Simulation summary

crystal; space group; case; method; remark; result
cubic zinc(II) selenide; -; v_Zn, charge -2, atom: Se with 3 Zn at 2.38 Å, 2.3 Å from the defect; PBEsol ΔSCF on r²SCAN geometries; such values missed their lab check, which had only other elements; Se 3d core-electron binding energy shift (ΔCEBE) relative to the pristine lattice -1.25 eV
zinc-blende GaAs; F-43m; Se on As's site next to interstitial H, charge 0, atom: Se with 3 Ga at 2.49 Å, part of the defect; HSE06 ΔSCF on r²SCAN geometries; "such values missed their lab check, which had only other elements; one k-point can split like atoms by about 0.3 eV"; ΔE_B(Se 3d) relative to Se_As (q = +1) -0.70 eV